{"formula": "a free-standing (100) film of 6 cation layers cut from cubic (Fm-3m) ZrO2", "case": "bare, held to its symmetry", "xc": "r2SCAN+rVV10", "remark": "not checked against measurements; keeps its phase only while its symmetry is held", "⟨d_M–O⟩ for surface μ_2-O [Å]": 1.96, "average Bader charge of surface O_2c [e]": -1.20, "⟨d_M–O⟩ for surface μ_4-O [Å]": 2.26, "average Bader charge of surface O_4c [e]": -1.39}